Computed values

1. AlN, +3% [1-100]/[11-20] shear strain: GGA-PBEsol energy difference ΔE with respect to the unstrained lattice 3.569 meV/atom, shear stress component 3.637 GPa